DFT results

At the r2SCAN level, interstitial H in amorphous In-Ge oxide (In:Ge = 5:1) (mean over O sites bonded to 2 In + 1 Ge) (remark: a learned potential made the glass; not checked against measurements) shows an energy relative to the average O site (charge +1) of 0.19 eV.

According to LAK on r2SCAN geometries, a Ga atom (bonded to 4 O; 3.87 Å from the defect) at interstitial H (charge -1; as H on metal; nearest metals Ga at 1.6 Å, Ga at 1.9 Å, Ga at 2.9 Å, Ga at 3.0 Å and Ga at 3.4 Å) in amorphous-phase Ga$_2$O$_3$ (remark: such values missed their lab check; a learned potential made the glass; usually not the lowest form at this charge; includes a lasting rearrangement of the glass) has a quadrupole coupling C_Q of ⁷¹Ga of -14.3 MHz.